Computed values

We ran r2SCAN meta-GGA on ZnY2F8 [C2/m] and found that its atomic volume is 13.1 A^3/atom.
We ran HSE06 hybrid DFT on Lu2SiS [R-3m] and found that its atomic volume is 21.9 A^3/atom.